DFT results

transition-state theory on HSE06-D3(BJ)//r²SCAN+rVV10 gives bis(ethylcyclopentadienyl)ruthenium adsorbed on a full inhibitor layer of butylphosphonic acid (bound by BuPO3H2 + OH* → PC4H10O3* + H2O; 4.5 per nm²) on hydroxylated monoclinic ZrO2(-111), with 4.5 bridging OH per nm² (1.33 nm² cell, gas at 10 Pa) (remark: not checked against measurements; the reference layer relaxed to a lower form; with estimated vibrations) a log10 of the equilibrium fractional coverage by the intact molecule, ignoring reactions (250 °C) of -7.6. PBE0-D3(BJ)//ωB97X-D3(BJ) predicts that the gas-phase dissociative ionization e⁻ + CuF(dmap) → CuF + dmap⁺ (rearranged) + 2 e⁻ (dmap: 1-dimethylamino-2-propoxo) (remark: not checked against measurements) has a thermochemical threshold energy at 0 K of 8.37 eV. harmonic transition-state theory on rev-vdW-DF2 gives the reaction HCOOH* + Cl* → HCOO* + HCl* on Mo(110) precovered with 8.0 Cl per nm² (A = 1.12 nm²) (remark: this method missed its lab check on clean surfaces' barriers; the layer rearranges into a higher form than its reference, and a lower one may exist; the barrier may be far too high, as the path may not begin at the reactant's lowest pose; may be too fast, as any rise to the separated fragments isn't counted) a log10 of the forward rate constant in s⁻¹ (200 °C, per site at unit coverages) of 1.4, a log10 of the forward rate constant in s⁻¹ (300 °C, per site at unit coverages) of 3.7 and a log10 of the forward rate constant in s⁻¹ (400 °C, per site at unit coverages) of 5.3. r²SCAN ΔSCF gives Tc at the Si position (Tc_Si) in zinc-blende Si0.5Ge0.5 (an ordered alloy, charge -1, atom: Si with 4 Ge at 2.40 Å, 3.9 Å from the defect) (remark: such values missed their lab check; one k-point can split like atoms by about 0.3 eV; the frozen core may make Si's shifts 10 to 20% too large) a core-level Si 2p binding-energy shift (relative to the perfect crystal) of -0.37 eV, an initial-state part of the Si 2p shift (relative to the perfect crystal) of -0.33 eV and a final-state (screening) part of the Si 2p shift (relative to the perfect crystal) of -0.04 eV. r²SCAN gives (Y, Ta) co-doped monoclinic Hf0.5Zr0.5O2 (P21/c) with 6.25% Y and 6.25% Ta on the cation sites (cell and ions relaxed to zero stress, single Hf14Zr14Y2Ta2O64 SQS cell) (remark: not checked against measurements) a mean optical permittivity of 4.71. LDA on r²SCAN+rVV10 geometries predicts that a free-standing HfO2 slab (parent phase: non-polar orthorhombic Pbcn, orientation: (111), cation layers: 5) (indices referred to a 4.9 × 5.7 × 5.2 Å cell, in-plane lattice parameters optimized, as-cut areas used, clean surfaces) (remark: not checked against measurements; the film left that phase as it relaxed, and what it became depends on the search) has an excess energy per surface area (mean of both faces, relative to the crystal) of 0.943 J/m², an energy relative to the bulk monoclinic (P21/c) phase of 467.9 meV per cation and a magnitude of the difference between its faces' vacuum levels of 0.01 eV. r²SCAN+rVV10 gives H2O adsorbed on a full inhibitor layer of acetic acid (bound by AcOH + OH* → C2H3O2* + H2O; 3.9 per nm²) on a-Ta2O5 (4.7 OH/nm²) (supercell area of 1.27 nm²) (remark: includes a rearrangement of the surface; one patch of a glass that a learned potential made; the reference surface relaxed to a lower form; the slab has a lower form) a shortest distance from the molecule's O to the surface's Ta of 2.13 Å, a shortest distance from the molecule's H to the surface's O of 1.57 Å, an elongation of the molecule's most stretched O-H bond on adsorption of 6 % and a net Bader charge of the adsorbed molecule of 0.02 e. r²SCAN gives a Ga atom (bonded to 4 O; 3.88 Å from the defect) at an O vacancy holding one H (charge +1; as H on metal; the missing O was bonded to 2 Ga and 1 Zn; nearest metals Ga at 1.8 Å, Zn at 2.0 Å, Ga at 2.8 Å, Zn at 3.2 Å and In at 3.3 Å) in amorphous InGaZnO4 (remark: not checked against measurements; a learned potential made the glass; without the cell's charged background, about 0.2 eV higher per unit of positive charge; with the core hole its sign may differ) an initial-state Ga 1s binding-energy shift (relative to its element's mean in the defect-free film) of 0.46 eV and an initial-state Ga 1s binding-energy shift (relative to the same atom without the defect) of 0.08 eV.